Computed values

1. Σ9 (114)[1-10] symmetric tilt grain boundary in fluorite NiSi2: DFT (PBEsol) (remark: not checked against measurements; a lower structure may exist; may depend on the cell's size) grain boundary formation energy 0.835 J/m^2
2. H-terminated Si(001)-(2×1), band of the bend of SiH bonded to two Si (the higher in wavenumber of 2 such; one mode per cell) at the reacting site after the step H* + H* → H2(g) (with both atoms from the first of two neighbouring top atoms that aren't dimerised (SiH-H and SiH-H); each site atom also has an outer H), slab model with a cell area of 2.4 nm²: DFT (PBEsol) (remark: the product may have lower forms) band position (harmonic approximation) 616 cm^-1
3. a shorted capacitor of polar (Pca21) Hf0.5Zr0.5O2 (001) between Mo(110) electrodes, 8 cation planes thick, ordered alloy, bcc Mo strained to fit the film, abrupt single-domain model, polarization counted from cubic fluorite, with 1/2 F added for each outermost cation at its top interface, at the top electrode: r2SCAN+rVV10 (remark: this method missed its lab check; includes any change in the interface's bonding) n-type Schottky barrier for P away from the electrode relative to P toward it -0.35 eV, change in electron barrier height on polarisation reversal (away from the electrode minus towards it, rescaled to a thick film) -0.33 eV, effective screening length of the electrodes -0.027 angstrom
4. pair of bare Mo(110) and, as its reference, amorphous TiO₂ with 4.1 OH/nm², initial uptake of MoCl5 after the inhibitor (dimethylamino)trimethylsilane (100 Pa; a layer with a one-molecule gap in each cell wherever it stays), precursor supplied at 10 Pa: transition-state theory on rev-vdW-DF2//r2SCAN+rVV10 (no better than guessing on published processes) (remark: this method missed its lab check on sticking probabilities; first steps on ideal surfaces, not a film's selectivity; one patch of a glass that a learned potential made; this approach missed its lab check on selectivity; uptake on Mo(110) may be too high; uptake on TiO2 is rough) log10 of the Mo(110)/TiO₂ uptake rate ratio at 250 °C 1.5, log10 of the Mo(110)/TiO₂ uptake rate ratio at 400 °C 2.4, log10 of the Mo(110)/TiO₂ uptake rate ratio at 550 °C 2.9
5. one ruthenium atom incorporated on the molybdenum sublattice of tetragonal MoSi₂ at 1.1 Å below the silicon-terminated (112) face: rev-vdW-DF2 h_Ru above the clean-surface top atomic plane -1.30 angstrom, off-center displacement of Ru 0.16 angstrom, nearest-neighbor Ru–Si distance 2.46 angstrom, Bader charge of the ruthenium atom -0.78 e, largest shift in a host atom's position 0.19 angstrom
6. gaseous OsF3, name: osmium trifluoride: ωB97M-V//ωB97X-D3(BJ) (remark: not checked against measurements) VIE 10.52 eV, adiabatic IP 9.74 eV, vertical electron affinity (VEA) 2.22 eV, EA (adiabatic) 2.62 eV
7. gaseous AlCl(NHtBu), name: (tert-butylamido)chloroaluminium: ωB97M-V without VV10//ωB97X-D3(BJ) net dipole moment 2.83 D
8. the aqueous cleavage of the Ge-Si bond of Ge(SiH3)(OH)2-SiH3 (a cluster model of SiGe) by OH⁻, 3 further explicit waters, etchant at 1 mol/L, associative path: r2SCAN-D4/SMD//B3LYP-D4 (remark: this method missed its lab check; the change with temperature is unreliable; ωB97M-V's barriers for Ge and SiGe are far above those from measured etch rates) log10 k (Eyring, per bond, k in s⁻¹, 80 °C, 1 M etchant) 0.7
9. 4H-silicon carbide, complex of a phosphorus-on-carbon substitution and a missing carbon atom, 4H polytype, charge +1, on the C site with 4 Si at 1.89 Å and the C site with 4 Si at 1.88 to 1.90 Å, atom: C with 4 Si at 1.89 to 1.96 Å, 3.0 Å from the defect: r2SCAN ΔSCF (remark: such values missed their lab check) C 1s BE shift referenced to the same crystallographic site in the pristine host 0.62 eV, C 1s core-level shift with respect to the site-averaged pristine bulk value 0.65 eV, initial-state C 1s binding-energy shift with respect to the corresponding site in the pristine crystal 0.82 eV, screening contribution to the C 1s binding-energy shift with respect to the corresponding site in the pristine crystal -0.20 eV
10. sphalerite-type GaN with Zn and Nb occupying 25% and 12.5% of the cation sublattice, respectively, relaxed lattice parameters and positions (zero stress), one Ga₃₀Zn₁₂Nb₆N₄₈ SQS, no configurational averaging: r2SCAN+rVV10 (remark: not checked against measurements) ΔE vs. wurtzite (B4) 42.0 meV per formula unit
11. chlorine-assisted abstraction CH₃CH₂OH* + Cl* → CH₃CH₂O* + HCl* on Rh(111) precovered with 6.0 Cl per nm², periodic surface cell of 1.01 square nanometres: harmonic transition-state theory on RPBE//rev-vdW-DF2 lg(kf/s⁻¹) at 200 °C, site-normalised, unit coverages -5.3, lg(kf/s⁻¹) at 300 °C, site-normalised, unit coverages -2.3, lg(kf/s⁻¹) at 400 °C, site-normalised, unit coverages -0.2, log10 of the reverse rate constant in s⁻¹ at 300 °C, per site at unit coverages 7.2
12. elementary step *SiO → *O + *Si on Ir(211): non-spin-polarized r2SCAN+rVV10//rev-vdW-DF2 (remark: the same calculation in rev-vdW-DF2 missed its lab check; these minima needn't be the lowest) activation barrier of the forward step, referenced to the local minimum just before the saddle point 1.163 eV, activation energy for the back reaction from the local minimum just after the saddle point 0.395 eV
13. adsorbed CH₂CCHC(CH₂)OH on the Si-terminated (011) facet of PtSi (axes chosen so that b < a < c): detailed balance with unit sticking on rev-vdW-DF2 (remark: this method missed its lab check on binding energies) log₁₀ of the desorption rate coefficient in s⁻¹ at 200 °C -12.5, log₁₀ of the desorption rate coefficient in s⁻¹ at 300 °C -7.1, log₁₀ of the desorption rate coefficient in s⁻¹ at 400 °C -3.3
14. gaseous WO2(OH), name: hydroxodioxotungsten: ωB97X-D3(BJ) distance from the W centre to the nearest ligand O atom 1.704 angstrom, longest centre–ligand distance r_max(W–O) 1.884 angstrom, smallest ∠(O–W–O) 112 deg, ∠(O–W–O)_max 121 deg
15. t-Hf₀.₅Zr₀.₅O₂ (110) slab in vacuum (P42/nmc, 6 cation layers), alternating Hf/Zr planes, 2 F substituting for each of 2 O per 26 Å² per side, indexed to a 3.6 × 3.6 × 5.2 Å cell: HSE06 on r2SCAN+rVV10 geometries (remark: not checked against measurements; it may have no barrier to the lower form; only metastable; the k-mesh can miss a band edge) VBM depth below the mean vacuum level of the two faces 8.83 eV, χ (mean of both faces) 2.92 eV, calculated energy gap (counting any surface states) 5.91 eV
16. t-ZrO₂ (101) slab in vacuum (P42/nmc, 4 cation layers), bare slab, Miller indices for a 3.6 × 3.6 × 5.2 Å cell: one-shot HSE06 on r2SCAN+rVV10 orbitals and geometries (remark: this method missed its lab check; the k-mesh can miss a band edge) ionisation energy I from bulk Ev (mean of top and bottom faces) 8.31 eV
17. monoclinic hafnia (space group P2₁/c), tantalum-on-hafnium substitution: r2SCAN with HSE06 band edges (remark: this method missed its lab check on levels) no-phonon line energy for hole trapping by the defect in charge state 0 4.48 eV, relaxation energy E_rel (hole capture, initial charge 0) 0.84 eV, average phonon energy for hole capture in charge state 0 79 meV, lower bound on the Huang–Rhys factor S for hole capture in charge state 0 10.7, ΔEb (classical, nonradiative hole capture, q = 0) 3.95 eV, emission FWHM at 300 K for hole capture in charge state 0 0.63 eV
18. bare Cu(111) versus amorphous SiO2 with 4.1 OH per nm², initial uptake of tetrakis(ethylmethylamido)hafnium after the inhibitor acetic acid (100 Pa; a full layer wherever it stays), precursor at 10 Pa: transition-state theory on rev-vdW-DF2//r2SCAN+rVV10 (no better than guessing on published processes) (remark: this method missed its lab check on sticking probabilities; first steps on ideal surfaces, not a film's selectivity; one patch of a glass that a learned potential made; the slab has a lower form; this approach missed its lab check on selectivity; uptake on Cu(111) is rough; uptake on SiO2 is rough) log10 of the Cu(111)/SiO₂ uptake rate ratio at 150 °C -23.8
19. dissociation step [SnF(H₂O)₃]⁺ = [SnF(OH)(H₂O)₂] + H⁺ (aqueous): ωB97M-V/SMD//B3LYP-D4 with 12 explicit outer waters plus a DLPNO-CCSD(T) correction found without them (remark: the same calculation in ωB97M-V/SMD missed its lab check; the method's mean absolute error on like measurements is 1.9 log units) pKa value at 25 °C 5.4
20. the gas-phase dissociation MoCp2(NH2)2 → MoCp2(NH2) + NH2: r2SCAN-D4//ωB97X-D3(BJ) (remark: not checked against measurements) BDE at 0 K 2.01 eV
21. amorphous In-Ga-Zn oxide (In:Ga:Zn = 1:4:1), In atom (neighbours O at 2.07, 2.11, 2.16, 2.25 and 2.37 Å; nearest metal Zn at 3.15 Å; 6.42 Å from the defect) at an O vacancy holding one H (charge 0; as H on metal; the missing O was bonded to 3 Ga; nearest metals Ga at 1.8 Å, Ga at 2.0 Å, Ga at 2.3 Å, In at 2.9 Å and Zn at 3.1 Å): DFT (r2SCAN) (remark: not checked against measurements; a learned potential made the glass; the structure isn't a minimum in HSE06; this method's Ga and In couplings were 30 to 70% too small in two measured radicals; the isotropic part lacks core polarization; this form is never the stable one in HSE06) isotropic hyperfine interaction with the indium-115 nucleus 51.6 MHz, principal value of A(¹¹⁵In) with the smallest magnitude 50.3 MHz, middle eigenvalue of the In-115 hyperfine matrix (ordered by magnitude) 50.3 MHz, largest-magnitude principal value of the ¹¹⁵In hyperfine tensor 54.3 MHz
22. outward diffusion of H at the Al-terminated γ-TiAl(110) surface, indices of the four-atom cell, 1.5 H atoms/nm², from its most stable site up to 2.15 Å deep to that on the surface, no tunneling: RPBE + harmonic transition-state theory on rescaled rev-vdW-DF2 geometries and vibrations (remark: not checked against measurements) log₁₀ rate constant (s⁻¹) at 200 °C 7.7, log₁₀ rate constant (s⁻¹) at 300 °C 8.6, log₁₀ rate constant (s⁻¹) at 400 °C 9.2
23. bare TiN(100) slab, bis(ethylcyclopentadienyl)ruthenium adsorbed on a full inhibitor layer of thiophene (bound by thiophene → C4H3S* + ½ H2; 3.9 per nm²), 1.78 nm² periodic slab model: r2SCAN+rVV10 closest H···C contact, H of the molecule to C of an inhibitor 2.59 angstrom, z-position of the precursor Ru relative to the top heavy atom of the undisturbed layer 2.1 angstrom, net QTAIM (Bader) charge of the adsorbed species -0.03 e
24. gas-phase reaction HfCl4(NMe3) → HfCl4 + NMe3: a collision-limit estimate on CCSD(T)//PBE0-D3(BJ) (remark: not checked against measurements) upper bound on log10(k∞/s⁻¹) at 200 °C 7.0, upper bound on log10(k∞/s⁻¹) at 300 °C 9.0, upper bound on log10(k∞/s⁻¹) at 400 °C 10.4